Compound & Space group & Case & Method & Remark & Result \\
\hline
bare Pd(111) & - & O atom (bonded to H and C, and to Pd of the surface) of intact adsorbed EtOH, coverage 0.95 per nm² & PBEsol ΔSCF on r2SCAN+rVV10 geometries & not checked against measurements & core-level O 1s binding-energy shift (relative to O bonded to H and C in gaseous EtOH, after adding the adsorbate-free surface's work function) -1.16 eV \\
hydrogenated a-C containing 36 atom % H (C$_{96}$H$_{54}$ supercell) & - & reaction C=C + HCl → C(Cl)-CH of one molecule with one C=C bond, at one 1.32 Å bond picked as typical, with the attacked C bonded to 3 C, and the double bond's other C to 3 C at angles of 116° and 126° to the bond, at the transition state & r2SCAN+rVV10 & the glass is a bond-switching model & Bader effective charge of the C being attacked 0.06 e; Bader net atomic charge of the double bond's other C -0.01 e; Bader charge of the molecule-derived Cl -0.43 e; transferred-H Bader charge 0.12 e \\
an O vacancy with added H near the interface of Si4O5N2 on Si(001) & - & 1.5 Å into the amorphous Si4O5N2 from interface 1 & HSE06 & one site in one model; a metastable level; the passivant doesn't stay bonded at the defect; its rebonding leaves an atom further out short of a bond; this method missed its lab check & ε(0/-1) − E$_{VBM}$, Si 0.03 eV \\
hydroxylated α-cristobalite SiO$_{2}$(101) (single silanols, 4.9 OH/nm²) & - & band of the Hf-Cl stretch of Cl bonded to Hf (the higher in wavenumber of 2 such; one mode per cell) at the reacting site after the step Ge-O-H* + HfCl4 → Ge-O-HfCl3* + HCl (earlier: GeCl4 binds at O-H and loses Cl as HCl, then H2O replaces the grafted group's Cl with OH, releasing HCl (three times)), A$_{cell}$ = 1.6 nm² & r2SCAN+rVV10 & not checked against measurements; the product may have lower forms; less sure, as it couples to atoms that were held & per-cell infrared absorption intensity for light polarized normal to the surface 37 km/mol \\
amorphous In-Ga oxide (In:Ga = 1:2) & - & Ga atom (bonded to 4 O; 3.72 Å from the defect) at an O vacancy (charge 0; the missing O was bonded to 2 In and 1 Ga; nearest metals Ga at 1.4 Å, In at 2.1 Å, In at 2.5 Å, Ga at 2.9 Å and Ga at 3.3 Å) & LAK on r2SCAN geometries & such values missed their lab check; a learned potential made the glass & nuclear quadrupole coupling constant C_Q of ⁷¹Ga 9.8 MHz \\
tantalum phosphide TaP & I4$_{1}$md, no. 109 & (100)-oriented surface, NbAs-type structure, 16.6 Å slab, relaxed in the 1×1 cell, a cut that shares one atomic plane's atoms between the two sides, with Ta and P outermost on both sides, on one of the slab's two faces, for the outermost P atom & r2SCAN & r2SCAN probably overstates the clean faces' magnetism; the clean faces are a reconstruction, which may need heat to form & Δz from the ideal bulk site (positive outward, lowest of 2 distinct values) -0.19 Å; outward relaxation from the bulk-terminated position, larger of 2 distinct values -0.09 Å; minimum of 2 distinct lateral relaxations relative to the bulk site 1.76 Å; lateral relaxation from the bulk lattice site (higher of 2 distinct values) 1.83 Å; Bader partial charge Q$_{B}$ (min. of 2 distinct values) -1.10 e; Bader charge (higher of 2 distinct values) -0.97 e \\
titanium aluminum nitride Ti$_{2}$AlN & P6$_{3}$/mmc, no. 194 & Re incorporated on the Ti sublattice (Re$_{Ti}$) & r2SCAN & - & net Bader charge of rhenium -1.44 e; Re site moment, m(Re) 0 Bohr magnetons; relaxation volume -3.8 Å³; minimum Re-N distance 2.16 Å; minimum Re-Al distance 2.71 Å \\
SiO2 on Si0.75Ge0.25(001) strained to Si & - & Si dangling bond (backed by two Si and one Ge, a model of the Pb1 centre) near the interface, 1.0 Å into the Si0.75Ge0.25 from interface 1, total charge 0, reaction: Si-H → bare Si + H on a nearby anion & r2SCAN + harmonic transition-state theory & one path at one site in one model; only H's modes are counted, with one too many at the saddle; no tunnelling; the same calculation in HSE06 missed its lab check & ratio of forward rate constants for H and D, k$_{f}$(H)/k$_{f}$(D), at 125 °C 0.6; ratio of forward rate constants for H and D, k$_{f}$(H)/k$_{f}$(D), at 400 °C 0.8; reverse H/D kinetic isotope effect at 125 °C 1.1; reverse H/D kinetic isotope effect at 400 °C 1.0 \\
single Bi adatom at a triangular-microfacet step edge (B step) on the (111) face of Rh & - & - & PBEsol & the same calculation in r2SCAN+rVV10 missed its lab check on barriers & activation energy for adatom hopping on the upper terrace 0.184 eV; barrier to adatom hopping along the ascending step edge, on the lower terrace side 0.582 eV; step-descent barrier by hopping, from the upper step edge 0.682 eV; ES barrier for descent by hopping, E$_{saddle}$(step) − E$_{saddle}$(terrace) 0.599 eV; step-descent barrier by exchange, from the upper step edge 0.665 eV; excess energy of the exchange-descent transition state over the terrace-diffusion transition state 0.582 eV \\
Si0.5Ge0.5(100)-(2×1), with one H on each dimer atom & - & etch step (*Ge)2(*SiH)Ge• + SF6(g) → (*Ge)2(*SiH)GeF + SF5(g) (the dangling bond taking F from SF6), 1.22 nm² cell & transition-state theory on r2SCAN+rVV10 & this method missed its lab check on barriers; one random arrangement of the alloy; semilocal DFT tends to lower or remove radicals' barriers & log10 of the elementary-step rate per free surface site in s⁻¹ from the gas at p = 1 Torr and T = 25 °C 0.4; log10 of the elementary-step rate per free surface site in s⁻¹ from the gas at p = 1 Torr and T = 250 °C 1.9; log10 of the elementary-step rate per free surface site in s⁻¹ from the gas at p = 1 Torr and T = 600 °C 2.9; log10 of the forward rate constant (s⁻¹) at 25 °C, starting from the adsorbed reactant 7.1; log10 of the forward rate constant (s⁻¹) at 250 °C, starting from the adsorbed reactant 9.9; log10 of the forward rate constant (s⁻¹) at 600 °C, starting from the adsorbed reactant 11.4 \\
amorphous In-Ga-Zn oxide (In:Ga:Zn = 4:2:3) & - & Zn atom (neighbours O at 1.94, 1.94 and 2.06 Å; H at 1.58 Å; nearest metal Zn at 2.87 Å; 1.58 Å from the defect) at interstitial H (charge -1; as H on metal; nearest metals Zn at 1.6 Å, In at 2.0 Å, Zn at 2.7 Å, Zn at 2.8 Å and Zn at 3.1 Å) & LAK on r2SCAN geometries & such values missed their lab check; a learned potential made the glass; usually not the lowest form at this charge; includes a lasting rearrangement of the glass; the sign means little, as η is near 1 & ⁶⁷Zn quadrupole coupling C_Q (eQV_zz/h) -15.7 MHz; quadrupole asymmetry parameter η 0.97 \\
bare alpha-Al$_{2}$O$_{3}$(0001) & - & etch step CH3Cl(g) → CH3 (on 1 O) + Cl (on 1 Al), with the surface's O-Al and O-Al formed (CH3Cl breaking its C-Cl bond), A = 1.37 nm² per surface cell & HSE06-D3(BJ)//r2SCAN+rVV10 & not checked against measurements & activation barrier relative to the adsorbed state 1.27 eV; energy of the transition state relative to the isolated reactants 0.27 eV; energy barrier for the back reaction 2.20 eV \\
complex of one oxygen vacancy and 2 fluorine atoms near the interface of orthorhombic-phase Hf$_{0.5}$Zr$_{0.5}$O$_{2}$(100) on amorphous SiO$_{2}$ & - & distance from interface 1 into the amorphous SiO$_{2}$: 5.7 Å & HSE06 & one site in one model; includes a wider rearrangement of the stack; not checked against measurements & binding energy (positive if bound) relative to 2 separate atoms of interstitial F 5.9 Å into the amorphous SiO2 (Fermi level at the VBM of orthorhombic Hf0.5Zr0.5O2) 6.53 eV; binding energy (positive if bound) relative to 2 separate atoms of interstitial F 5.9 Å into the amorphous SiO2 (Fermi level at mid-gap of orthorhombic Hf0.5Zr0.5O2) 6.53 eV \\
RhAl intermetallic & Pm$\bar{3}$m, no. 221 & La solute, chemical potentials bounded by the elemental phases or spontaneous vacancy formation, competing compounds not considered & r2SCAN & this method missed its lab check; may not be converged with the cell's size; this route is in doubt & equilibrium activation energy Q for diffusion via Rh vacancies in the Rh-rich limit, measured from its lowest-energy site 9.06 eV; Al-rich equilibrium activation enthalpy of diffusion via V_Rh, with its most stable site as the zero of energy 3.71 eV \\
Zr-doped PbTiO$_{3}$ perovskite (2 Zr replacing Ti per 8 f.u.) & - & single SQS, zero stress, space group P4mm, pseudocubic axes a ≤ b ≤ c & PBEsol & the same calculation in PBEsol on the r2SCAN+rVV10 structure missed its lab check; functionals give different forms of the perovskite cell & optical dielectric constant along the a axis 6.87; high-frequency dielectric constant along b 6.87; optical dielectric constant along the c axis 6.41 \\
amorphous ternary oxide containing gallium and zinc in a mole ratio of 5 to 1 & - & Zn atom (bonded to 5 O; to 4 O without the defect; 3.19 Å from the defect) at interstitial H (charge -1; as a hydroxyl; nearest metals Ga at 2.3 Å, Zn at 2.4 Å, Ga at 2.6 Å, Ga at 3.1 Å and Zn at 3.2 Å) & r2SCAN & not checked against measurements; a learned potential made the glass; metals trap two of the electrons; without the cell's charged background, about 0.2 eV higher per unit of positive charge; with the core hole its sign may differ & Zn 1s BE shift (initial state only) vs. mean Zn BE of the defect-free film 0.02 eV; Zn 1s BE shift (initial state only, same atom, defective minus pristine) 0.11 eV \\
atomic B on the Si-terminated C49-TiSi2(021) surface & - & axes a < c < b, 1.2 B atoms/nm², most stable site & rev-vdW-DF2 & the real surface would probably be partly covered by its own adatoms & maximal displacement magnitude among host atoms 0.21 Å; lattice distortion energy of the host 0.22 eV \\
α-PdCl$_{2}$(110) surface & - & reaction Pd(PEt3)* + 2 Cl* → Pd vacancy + PdCl2(PEt3)(g) at a top Pd atom (originally bonded to 4 Cl), A = 1.55 nm² per surface cell & r2SCAN+rVV10 & not checked against measurements & desorption energy (E$_{des}$) of the etch product 3.49 eV \\
fluorinated monoclinic HfO2(-111), with 18.3 F per nm² & - & C atom (bonded to 3 F and C) of intact adsorbed CF3COOH, coverage 0.76 per nm² & HSE06 ΔSCF on r2SCAN+rVV10 geometries & its lab check passed, but had no case like this; the surface is metastable, as it has a lower form; a bond of the surface opens & E$_{B}$(C 1s) (adsorbate-free surface E$_{vac}$ = 0, calibrated to one experimental line) 299.33 eV \\
c-BN & - & Pt incorporated on the B sublattice (Pt$_{B}$), at the chemical-potential limit giving the lowest formation energy, Δμ(Pt) = 0 eV, Δμ(B) = -1.6 eV (elemental references) & r2SCAN with HSE06 band edges & not converged with the cell's size; not checked against measurements & charge-state +1 formation energy (E$_{F}$ at the VB maximum) 9.75 eV; charge-state 0 formation energy (E$_{F}$ at the VB maximum) 11.72 eV; charge-state -1 formation energy (E$_{F}$ at the VB maximum) 15.53 eV; charge-state -2 formation energy (E$_{F}$ at the VB maximum) 20.45 eV; defect formation energy with E$_{F}$ halfway between the VBM and CBM 11.72 eV \\
rock-salt CaO with 8 Sr for Ca in 16 formula units & - & one quasi-random cell, stress-free, space group P1, pseudocubic axes a ≤ b ≤ c, single domain at 0 K and fixed strain & r2SCAN+rVV10 with PBEsol's Born charges and ε∞ & not checked against measurements & ε$_{r}$ along a between E = −1 and +1 MV/cm 19.2; field-induced polarization along a at 1 MV/cm (stiffer sense) 1.61 μC/cm²; energy stored per unit volume at 1 MV/cm along a, in the less easily polarised sense 0.81 J/cm³; P(1 MV/cm) − P(0) along a in the softer sense 1.62 μC/cm²; energy storage density at 1 MV/cm along the a axis, in the softer sense 0.81 J/cm³ \\
titanium oxide TiO$_{2}$ & P4$_{2}$/mnm, no. 136 & rutile-type, pulled along [110] with all other stress components at zero & HSE06 on r2SCAN geometries & past the first instability in r2SCAN; on a coarse k-mesh that may miss the band edges & band gap at the r2SCAN maximum stress 3.35 eV \\
ZB GaAs & - & Ti in an interstitial position (Ti$_{i}$), net magnetization 2 μB (q = +2), 3 μB (q = +1) & r2SCAN & from an extrapolated curve; such barriers missed their lab check, and real ones can be far lower & ΔE$_{b}$ for hole capture, q = +1 (classical, from potential energy curves along the configuration coordinate) 0.10 eV \\
the gas-phase abstraction Al(CH3CH(CH3)O)(CH3)2 + Br → Al(CH3C(CH3)O)(CH3)2 + HBr & - & - & CCSD(T)//ωB97X-D3(BJ) & - & enthalpy of reaction at 298 K 25.2 kJ mol⁻¹ \\
single C atom inserted into amorphous Ti$_{35}$Si$_{22}$N$_{43}$ & - & ensemble average over cells, no zero-point contribution & r2SCAN & not checked against measurements; a most stable site has a host atom moved to another place, and a lower one may have been missed; a site's energy may be too low, if the glass itself settled; a cell of the glass isn't fully settled; the settled glass's own saddles weren't calculated, which makes the barrier unsure; for H in metallic glasses such barriers are mostly above the measured ones; a learned potential made the glass & diffusion barrier 2.71 eV \\
reaction 2 Co(iPr-dad)2(g) + SiHCl3(g) → Co2Si(s) + 21/2 C2H4(g) + 8 HCN(g) + 3 CH4(g) + 3 HCl(g) & - & iPr-dad: 1,4-diisopropyl-1,4-diazabutadiene & optB88-vdW//rev-vdW-DF2 & this method missed its lab check, putting depositions too far uphill & ΔE$_{rxn}$ (electronic) 19.02 eV; free energy change of the reaction at 200 °C, 1 bar of each gas 0.58 eV; free energy change of the reaction at 300 °C, 1 bar of each gas -2.84 eV; free energy change of the reaction at 400 °C, 1 bar of each gas -6.22 eV \\
pristine (111) facet of Au & - & ordered monolayer of the phosphonic acid C18H39O3P (R-PO(OH)2 → RPO3* + H2, R = octadecyl) & BEEF-vdW on rev-vdW-DF2 geometries & not checked against measurements; without the herringbone reconstruction; a small difference, which magnifies errors & differential reaction energy per molecule from 3.43 to 3.92 molecules/nm² (negative = favorable) 1.5 eV; differential reaction energy per molecule from 3.92 to 4.58 molecules/nm² (negative = favorable) 1.6 eV \\
amorphous In-Zn oxide (In:Zn = 1:2) & - & O atom (neighbours Zn at 1.97 Å (which has 4 O), Zn at 2.03 Å (4 O), In at 2.11 Å (5 O), In at 2.31 Å (6 O); 2.23 Å from the defect) at an O vacancy (charge +2; the missing O was bonded to 2 In and 2 Zn; nearest metals Zn at 1.7 Å, In at 2.2 Å, In at 2.3 Å, Zn at 2.9 Å and Zn at 3.2 Å) & r2SCAN & such values missed their lab check; a learned potential made the glass & ¹⁷O quadrupolar coupling constant C_Q 1.95 MHz; quadrupole asymmetry parameter η 0.83 \\
non-crystalline In–Ga–Zn oxide with [In]:[Ga]:[Zn] = 5:1:6 & - & In atom (with a share of the trapped electrons; neighbours O at 2.10, 2.10 and 2.19 Å; nearest metal In at 3.02 Å; 1.81 Å from the defect) at an O vacancy (charge 0; the missing O was bonded to 2 In and 2 Zn; nearest metals In at 1.8 Å, In at 1.9 Å, Zn at 2.0 Å, Zn at 2.6 Å and Ga at 3.7 Å) & r2SCAN ΔSCF & not checked against measurements; a learned potential made the glass & In 3d BE shift vs. mean In BE of the defect-free film -0.76 eV \\
the gas-phase ion-pair formation e⁻ + ScCp2(SiH3) → ScCp(SiH3)⁺ + Cp⁻ + e⁻ & - & - & ωB97M-V//ωB97X-D3(BJ) & not checked against measurements & 0 K thermochemical limit for the reaction 8.70 eV \\
gaseous Hf(GeH3)(NMe2)3 & - & name: tris(dimethylamido)(germyl)hafnium & ωB97M-V//ωB97X-D3(BJ) & not checked against measurements; the ion is at best metastable & anion vertical electron detachment energy (VEDE) 0.52 eV \\
Si3N4 & - & recoiling N atom, β-Si3N4 structure, on a threefold axis, bonded to 3 Si, 182-atom cell at 0 K, kicked about 3° off [10-10], 6° from pointing at a bonded neighbour, on a line that passes 0.2 Å from the Si atom 1.7 Å ahead & r2SCAN molecular dynamics & not checked against measurements & threshold displacement energy for any permanent damage 44.8 eV; threshold displacement energy for Frenkel pair formation (not necessarily involving the struck atom) 44.8 eV \\